Computed values

bare Au(111) surface, ordered monolayer of the thiol C11H25NS (R-SH → RS* + ½ H2, R = 11-aminoundecyl), 5.49 molecules per nm², 2 per cell by optB88-vdW on rev-vdW-DF2 geometries (remark: this kind of calculation missed its lab check; without the metal adatoms that real thiolates bind; such changes were mostly too negative; noisy by about 0.05 eV; without the herringbone reconstruction) -> overlayer-induced change in work function ΔW -0.68 eV
bare Ta(110) surface, ordered monolayer of the phosphonic acid C4H11O3P (R-PO(OH)2 → RPO3H* + ½ H2, R = butyl), 5.21 molecules per nm², 2 per cell by optB88-vdW on rev-vdW-DF2 geometries (remark: this kind of calculation missed its lab check; such changes were mostly too negative; noisy by about 0.05 eV; a proton has passed between the heads, so the equation gives their average form) -> overlayer-induced change in work function ΔW -2.69 eV
unmodified WO3(001) in the monoclinic phase, ordered monolayer of the sulfonic acid C4H10O3S (R-SO3H → RSO3* + H*, R = butyl, H* on a surface anion), 3.69 molecules per nm², 2 per cell by optB88-vdW on rev-vdW-DF2 geometries (remark: this kind of calculation missed its lab check; such changes were mostly too negative; protons moved, so the layer isn't quite the equation's product) -> ΔWF upon coating (vacuum-level offset, band bending not included) -1.01 eV
α-cristobalite SiO2(101) slab with a single-silanol surface coverage of 4.9 per nm², ordered monolayer of the silanetriol C6H7F9O3Si (O-H* + R-Si(OH)3 → O-Si(OH)2R* + H2O, R = 1H,1H,2H,2H-perfluorohexyl), 2.45 molecules per nm², 1 per cell by rev-vdW-DF2 (remark: this kind of calculation missed its lab check; such changes were mostly too negative; the silanes aren't cross-linked) -> ΔWF upon coating (vacuum-level offset, band bending not included) 0.72 eV
bare Co(0001) surface, ordered monolayer of the carboxylic acid C5H10O2 (R-COOH → RCOO* + ½ H2, R = butyl), 3.81 molecules per nm², 1 per cell by rev-vdW-DF2 (remark: this kind of calculation missed its lab check; such changes were mostly too negative) -> overlayer-induced change in work function ΔW -1.41 eV
bare Ag(111) surface, ordered monolayer of the phosphonic acid C12H27O3P (R-PO(OH)2 → RPO3H* + ½ H2, R = dodecyl), 4.63 molecules per nm², 1 per cell by BEEF-vdW on rev-vdW-DF2 geometries (remark: this kind of calculation missed its lab check; such changes were mostly too negative) -> overlayer-induced change in work function ΔW -0.57 eV
bare Cu(111) surface, ordered monolayer of the phosphonic acid C4H11O3P (R-PO(OH)2 → RPO3* + H2, R = butyl), 5.21 molecules per nm², 2 per cell by r2SCAN+rVV10 on rev-vdW-DF2 geometries (remark: this kind of calculation missed its lab check; such changes were mostly too negative; includes a rearrangement of the surface; without spin, though the layer may be magnetic) -> overlayer-induced change in work function ΔW -0.53 eV
bare W(110) surface, ordered monolayer of the thiol C4H10S (R-SH → RS* + ½ H2, R = butyl), 3.54 molecules per nm², 1 per cell by r2SCAN+rVV10 on rev-vdW-DF2 geometries (remark: this kind of calculation missed its lab check; such changes were mostly too negative) -> overlayer-induced change in work function ΔW -1.86 eV
bare Mo(110), ordered monolayer of the thiol C10H5F17S (R-SH → RS* + ½ H2, R = 1H,1H,2H,2H-perfluorodecyl), 2.86 molecules per nm², 1 per cell by r2SCAN+rVV10 on rev-vdW-DF2 geometries (remark: this kind of calculation missed its lab check; such changes were mostly too negative) -> overlayer-induced change in work function ΔW -0.22 eV
bare (0001)-oriented α-Al2O3 substrate, ordered monolayer of the alcohol C4H10O (R-OH → RO* + H*, R = butyl, H* on a surface anion), 2.56 molecules per nm², 1 per cell by optB88-vdW on rev-vdW-DF2 geometries (remark: this kind of calculation missed its lab check; such changes were mostly too negative) -> ΔWF upon coating (vacuum-level offset, band bending not included) -0.55 eV
Si(111), with one H on each top Si atom, ordered monolayer of the alkyne C8H6 (Si-H* + R-C≡CH → Si-CH=CHR*, R = phenyl), 5.21 molecules per nm², 2 per cell by r2SCAN+rVV10 on rev-vdW-DF2 geometries (remark: this kind of calculation missed its lab check; such changes were mostly too negative) -> ΔWF upon coating (vacuum-level offset, band bending not included) -1.18 eV
unmodified HfO2(001) in the monoclinic phase, ordered monolayer of the carboxylic acid C11H5F17O2 (R-COOH → RCOO* + H*, R = 1H,1H,2H,2H-perfluorodecyl, H* on a surface anion), 3.79 molecules per nm², 1 per cell by r2SCAN+rVV10 on rev-vdW-DF2 geometries (remark: this kind of calculation missed its lab check; such changes were mostly too negative; includes a rearrangement of the surface) -> ΔWF upon coating (vacuum-level offset, band bending not included) -0.05 eV
β-Si3N4(0001) with surface densities of 6.0 nm⁻² for OH and 6.0 nm⁻² for NH, ordered monolayer of the aminosilane C15H35NSi (O-H* + R-SiMe2(NMe2) → O-SiMe2R* + HNMe2, R = undecyl), 2 molecules per nm², 1 per cell by optB88-vdW on rev-vdW-DF2 geometries (remark: this kind of calculation missed its lab check; such changes were mostly too negative) -> ΔWF upon coating (vacuum-level offset, band bending not included) -1.01 eV
bare Pt(111) surface, ordered monolayer of the thiol C12H10S (R-SH → RS* + ½ H2, R = biphenyl-4-yl), 3.75 molecules per nm², 1 per cell by optB88-vdW on rev-vdW-DF2 geometries (remark: this kind of calculation missed its lab check; such changes were mostly too negative; noisy by about 0.05 eV) -> overlayer-induced change in work function ΔW -1.97 eV
bare Ru(0001), ordered monolayer of the thiol C11H24OS (R-SH → RS* + ½ H2, R = 11-hydroxyundecyl), 4.54 molecules per nm², 2 per cell by rev-vdW-DF2 (remark: this kind of calculation missed its lab check; such changes were mostly too negative) -> overlayer-induced change in work function ΔW -2.19 eV
clean (100) facet of TiN, ordered monolayer of the thiol C11H24S (R-SH → RS* + ½ H2, R = undecyl), 3.2 molecules per nm², 2 per cell by rev-vdW-DF2 (remark: this kind of calculation missed its lab check; such changes were mostly too negative) -> overlayer-induced change in work function ΔW 0.72 eV
unmodified ZrO2(-111) in the monoclinic phase, ordered monolayer of the phosphonic acid C4H11O3P (R-PO(OH)2 → RPO3H* + H*, R = butyl, H* on a surface anion), 4.51 molecules per nm², 2 per cell by BEEF-vdW on rev-vdW-DF2 geometries (remark: this kind of calculation missed its lab check; such changes were mostly too negative; a proton has passed between the heads, so the equation gives their average form) -> ΔWF upon coating (vacuum-level offset, band bending not included) -1.08 eV
clean (111) facet of Cu2O, ordered monolayer of the amine C4H11N (R-NH2 → RNH2*, R = butyl), 4.84 molecules per nm², 3 per cell by BEEF-vdW on rev-vdW-DF2 geometries (remark: this kind of calculation missed its lab check; such changes were mostly too negative; a non-stoichiometric surface may be more stable; not every molecule is bonded to the surface; includes a rearrangement of the surface) -> ΔWF upon coating (vacuum-level offset, band bending not included) -2.45 eV
bare Ir(111) surface, ordered monolayer of the thiol C4H10S (R-SH → RS* + ½ H2, R = butyl), 5.24 molecules per nm², 1 per cell by optB88-vdW on rev-vdW-DF2 geometries (remark: this kind of calculation missed its lab check; such changes were mostly too negative; noisy by about 0.05 eV) -> overlayer-induced change in work function ΔW -2.28 eV
bare anatase TiO2(101) slab, ordered monolayer of the carboxylic acid C11H5F17O2 (R-COOH → RCOO* + H*, R = 1H,1H,2H,2H-perfluorodecyl, H* on a surface anion), 3.45 molecules per nm², 2 per cell by optB88-vdW on rev-vdW-DF2 geometries (remark: this kind of calculation missed its lab check; such changes were mostly too negative) -> ΔWF upon coating (vacuum-level offset, band bending not included) 0.55 eV